Computed values

| formula | case | functional | remark | result |
|---|---|---|---|---|
| pristine Ru(0001) | C atom (in C3H9Si; bonded to 3 H and Si; one of 3 alike) of the adsorbed product of the step SiMe3(NMe2) → SiMe3* + NMe2*, coverage 0.99 per nm² | r2SCAN on r2SCAN+rVV10 geometries | the product may have lower forms | Q_Bader of C (ground state) -0.72 e; final-state Bader charge of C, including the core-hole charge -1.39 e; adsorbate's uptake of Bader electrons in response to core ionisation (overstates the charge transfer) 0.58 |
| α-cristobalite SiO₂(101) slab with single (Q3) silanols at a coverage of 4.9 nm⁻² | C atom (in C7H11HfN; bonded to 3 H and N; one of 2 alike) of the adsorbed product of the step O-Hf(C5H5)(NMe2)2* + H → O-Hf(C5H5)(NMe2)* + HNMe2 (earlier: HfCp(NMe2)3 binds at O-H and loses NMe2 as HNMe2), coverage 0.61 per nm² | r2SCAN on r2SCAN+rVV10 geometries | the product may have lower forms | Q_Bader of C (ground state) 0.34 e; final-state Bader charge of C, including the core-hole charge -0.78 e; adsorbate's uptake of Bader electrons in response to core ionisation (overstates the charge transfer) 0.11 |
| H-covered Si(100)-p(2×1) with all dimers doubly occupied (one H per dimer Si) | C atom (in CH3Zn; bonded to 3 H and Zn) of reacted ZnMe2 (split into CH3Zn (on Si) and CH3 (on Si)), coverage 0.85 per nm² | r2SCAN on r2SCAN+rVV10 geometries | other products may be lower; a charge-transfer final state, so the main line may lie higher | final-state Bader charge of C, including the core-hole charge -1.21 e; adsorbate's uptake of Bader electrons in response to core ionisation (overstates the charge transfer) 0.45 |